[MACE-MPA-0 (machine-learned potential)] monoclinic ordered MoGe₀.₅Si₁.₅ [Cm, monoclinic]: G_H = 163.8 GPa, Young's modulus E in the Hill approximation = 395.2 GPa, Hill-averaged Poisson ratio = 0.207, longitudinal sound velocity v_l (polycrystalline) = 8.010 km/s, isotropic aggregate V_S = 4.871 km/s, Debye characteristic temperature from elastic data = 665.0 K